Computed values

formula	method	electron-phonon coupling constant λ	electronic mean free path at T = 300 K [nm]
B2 TaW	DFT (PBEsol)	0.406	12.54